First-principles data

- Al2SeS (Cm): r2SCAN+D3(BJ) enthalpy of formation -0.87 eV atom⁻¹
- TaSi (Pnma), -0.5% uniaxial strain along [001]: HSEsol+SOC calculated energy band gap 0.00 eV
- intermetallic RhPdCuAl (F-43m, cubic): r²SCAN min. optical phonon freq. at Γ (imag. as negative) 179.2 cm^-1
- intermetallic Mg2Sc2Cu (I4/mmm, tetragonal): PBEsol (remark: doubtful: it relaxed to a cell whose proportions differ from the given one's by over 8%) volume 20.3 Å³/atom
- Ti2InB2 (Cmmm): r²SCAN volume 12.6 Å³/atom
- magnesium gallium telluride MgGa2Te4 (P-42m, tetragonal): MS2 enthalpy of formation -0.48 eV atom⁻¹
- Hg2OTe (I-42d, tetragonal): SevenNet-l3i5 (machine-learned potential) (remark: doubtful: it relaxed to a cell whose proportions differ from the given one's by over 8%) G_VRH 5.47 GPa, E_Hill 15.94 GPa, C11 86.25 GPa, C12 71.63 GPa, C13 62.51 GPa, C33 56.35 GPa
- Cs2GeCl5I (I4mm, tetragonal), ε_biax = +1.5% in the (110) plane, all other strains zero: r²SCAN (remark: without LO-TO splitting) highest Γ-point phonon frequency 297 cm^-1
- BaCaBiAsO6 (R3): PBEsol volume 13.7 Å³/atom
- Sn7Ge4Si (P3m1, trigonal): MACE-MPA-0 (machine-learned potential) min. optical phonon freq. at Γ (imag. as negative) 19.89 cm^-1
- Fr2NbSeCl5 (I4mm, tetragonal): PBEsol (remark: without LO-TO splitting) highest Γ-point phonon frequency 335 cm^-1
- Al5P3NSb (R3m, rhombohedral): HSE06 volume 19.9 Å³/atom